* Ga2S3 (Cmc21): r²SCAN+rVV10 minimum energy separation to the next conduction band for states near the CBM 0.33 eV, effective electron mass m_n* in the direction of lowest mass 0.23 m0, effective electron mass m_n* in the direction of largest mass 0.37 m0, splitting between the spin-up and spin-down conduction band minima 0.00 eV, splitting between the lowest and next conduction bands at the conduction band minimum 0.40 eV, minimum energy spacing between the highest and second-highest valence bands near the band edge 0.03 eV
* GaInF6 (R-3): r²SCAN+rVV10 (remark: or more) minimum energy separation to the next conduction band for states near the CBM 5.00 eV, splitting between the lowest and next conduction bands at the conduction band minimum 5.00 eV
* Na2GeSe3 (Cmc21): r²SCAN+rVV10 minimum energy separation to the next conduction band for states near the CBM 0.08 eV, effective electron mass m_n* in the direction of lowest mass 0.67 m0, effective electron mass m_n* in the direction of largest mass 0.91 m0, splitting between the spin-up and spin-down conduction band minima 0.00 eV, splitting between the lowest and next conduction bands at the conduction band minimum 0.38 eV, minimum energy spacing between the highest and second-highest valence bands near the band edge 0.00 eV
* GaLiSe2 (P41212): r²SCAN+rVV10 minimum energy separation to the next conduction band for states near the CBM 0.00 eV, effective electron mass m_n* in the direction of lowest mass 0.33 m0, effective electron mass m_n* in the direction of largest mass 0.41 m0, splitting between the spin-up and spin-down conduction band minima 0.00 eV, splitting between the lowest and next conduction bands at the conduction band minimum 0.82 eV, minimum energy spacing between the highest and second-highest valence bands near the band edge 0.00 eV
* BeGa2Se4 (I-4): r²SCAN+rVV10 minimum energy separation to the next conduction band for states near the CBM 0.39 eV, effective electron mass m_n* in the direction of lowest mass 0.24 m0, effective electron mass m_n* in the direction of largest mass 0.49 m0, splitting between the spin-up and spin-down conduction band minima 0.00 eV, splitting between the lowest and next conduction bands at the conduction band minimum 0.44 eV, minimum energy spacing between the highest and second-highest valence bands near the band edge 0.00 eV
* AsS3 (R-3c): r²SCAN+rVV10 minimum energy separation to the next conduction band for states near the CBM 0.00 eV, effective electron mass m_n* in the direction of lowest mass 0.97 m0, effective electron mass m_n* in the direction of largest mass 1.46 m0, splitting between the spin-up and spin-down conduction band minima 0.00 eV, splitting between the lowest and next conduction bands at the conduction band minimum 0.00 eV, minimum energy spacing between the highest and second-highest valence bands near the band edge 0.00 eV
* MgCaS2 (R-3m): r²SCAN+rVV10 minimum energy separation to the next conduction band for states near the CBM 1.56 eV, effective electron mass m_n* in the direction of lowest mass 0.45 m0, effective electron mass m_n* in the direction of largest mass 0.46 m0, splitting between the spin-up and spin-down conduction band minima 0.00 eV, splitting between the lowest and next conduction bands at the conduction band minimum 1.59 eV, minimum energy spacing between the highest and second-highest valence bands near the band edge 0.05 eV
* CuAc3SiSe7 (P63): r²SCAN+rVV10 minimum energy separation to the next conduction band for states near the CBM 0.44 eV, effective electron mass m_n* in the direction of lowest mass 0.55 m0, effective electron mass m_n* in the direction of largest mass 0.93 m0, splitting between the spin-up and spin-down conduction band minima 0.00 eV, splitting between the lowest and next conduction bands at the conduction band minimum 0.66 eV, minimum energy spacing between the highest and second-highest valence bands near the band edge 0.00 eV
* SnMgF6 (R-3): r²SCAN+rVV10 (remark: or more) minimum energy separation to the next conduction band for states near the CBM 5.00 eV, splitting between the lowest and next conduction bands at the conduction band minimum 5.00 eV
* NiMg3O4 (Pm-3m): r²SCAN+U+rVV10 minimum energy separation to the next conduction band for states near the CBM 0.64 eV, effective electron mass m_n* in the direction of lowest mass 1.60 m0, effective electron mass m_n* in the direction of largest mass 1.60 m0, splitting between the spin-up and spin-down conduction band minima 0.00 eV, splitting between the lowest and next conduction bands at the conduction band minimum 0.85 eV, minimum energy spacing between the highest and second-highest valence bands near the band edge 0.00 eV